- amorphous Al2O3 with 7.2 OH per nm², reaction [C6H5FN]* + MoCl5 → Cl* + [C6H5FN]MoCl4 at a full inhibitor layer of FC6H4NH2 (bound by FC6H4NH2 + OH* → C6H5NF* + H2O; 3.6 per nm²), 1.11 nm² cell: HSE06-D3(BJ)//r2SCAN+rVV10 (remark: not checked against measurements; from a constrained structure, not a true saddle; one patch of a glass that a learned potential made; the adsorbed precursor is ionized, so this holds only at about one per cell; the constraint may raise the top; the slab has a lower form) Ea from the adsorbed state 1.86 eV
- clean TiN (100) facet, reaction C4H10N* → C4H9N + H* at a full inhibitor layer of butylamine (bound by BuNH2 → C4H10N* + ½ H2; 5.6 per nm²), slab cell with a surface area of 1.78 nm²: optB88-vdW//r2SCAN+rVV10 (remark: r2SCAN+rVV10 missed its lab check on layers' densities and losses) activation energy 1.11 eV, reaction energy excluding product desorption 1.07 eV, reaction energy including product desorption 2.46 eV, desorption energy of the gaseous by-product 1.40 eV
- amorphous Si₃N₄ with surface densities of 4.3 NH₂ and 4.3 NH per nm², reaction C11H19O2* + H2O → Hthd + OH* at a full inhibitor layer of 2,2,6,6-tetramethyl-3,5-heptanedione (enol) (bound by Hthd + NH2* → C11H19O2* + NH3; 1.7 per nm²), slab cell with a surface area of 1.16 nm²: r2SCAN+rVV10 (remark: this method missed its lab check on layers' densities and losses; crowded by its periodic images; its edge-sharing tetrahedra may be unusually reactive; one patch of a glass that a learned potential made; the slab has a lower form) Ea from the adsorbed state 0.93 eV
- non-crystalline HfO₂ with 6.7 surface OH groups per square nanometer, reaction C2H6ClOSi* + H* → C2H7ClOSi at a full inhibitor layer of dichlorodimethylsilane (bound by SiMe2Cl2 + H* → SiC2H6Cl* + HCl; 3.3 per nm²), slab cell with a surface area of 1.19 nm²: r2SCAN+rVV10 (remark: this method missed its lab check on layers' densities and losses; one patch of a glass that a learned potential made; the saddle may be that of another motion) activation energy 0.78 eV, largest local barrier along the path, from an on-path minimum 0.85 eV